Simulation summary

the TiCu2Al/diamond (110) contact was studied in r2SCAN meta-GGA, where its interface energy E_int equals 2.92 J/m².

Within r2SCAN meta-GGA, AuCu on Si(111) is found to have an interface energy E_int of 0.52 J/m².

Within r2SCAN meta-GGA, the MoSi2/Si (100) contact, with Pt segregation is found to have an interface energy E_int of 1.38 J/m².

the ScAu/Ge (110) contact was studied in r2SCAN meta-GGA, where its interface energy E_int equals 0.06 J/m².

Within r2SCAN meta-GGA, the Hf/AlGaN2 (000-1) contact is found to have an interface energy E_int of -1.93 J/m².

Within r2SCAN meta-GGA, the Zr2Ag/BP (001) contact is found to have an interface energy E_int of 0.08 J/m².

Within r2SCAN meta-GGA, the MgIn/Si (100) contact is found to have an interface energy E_int of 0.86 J/m².

the GdSi/Si (100) contact, with Te segregation was studied in r2SCAN meta-GGA, where its interface energy E_int equals 0.74 J/m².